Task: estimate the DFT-r2SCAN result for monoclinic MoB2O6 (P2/c).
Answer: atomic volume 12.6 A^3/atom

Task: estimate the r²SCAN+rVV10 result for rhombohedral Nb5S8F2 (R3m).
Answer: modulus of elasticity in shear 23 GPa and Young's modulus 58 GPa

Task: estimate the r²SCAN+rVV10 result for trigonal MgGaS2Cl (P-3m1) (treated as non-magnetic).
Answer: atomic volume 21.1 A^3/atom

Task: estimate the r²SCANh result for orthorhombic NaZn5S5I (Pca21).
Answer: theoretical energy gap 3.54 eV

Task: estimate the r²SCAN+rVV10 result for orthorhombic YTeCl (Pnma).
Answer: net magnetization 0.00 μB/atom

Q: What does r²SCAN+rVV10 give for Zn15PtTe16 (I-42m)?
A: The density ρ is 5.98 g/cm3, the energy above the lowest-energy combination of other phases is 62 meV atom⁻¹ and the cohesive energy is 2.70 eV/atom.

Task: estimate the HSEsol result for thiospinel ZnCo2S4.
Answer: net magnetization 0.00 μB/atom

Task: estimate the DFT-r2SCAN result for Y5MgAl3 (P63/mcm).
Answer: net magnetization 0.00 μB/atom